Simulation summary

Cu2ZnGeSTe3 (Cm), (001) in-plane biaxial strain of -2.4% by r²SCAN -> longest Cu bond length in the first coordination shell 2.564 Å, strain perpendicular to the (001) plane 2.782 %
CuV3O8 (C2/m), (010) in-plane biaxial strain of -0.5% by r²SCAN -> longest Cu bond length in the first coordination shell 1.877 Å, strain perpendicular to the (010) plane 0.531 %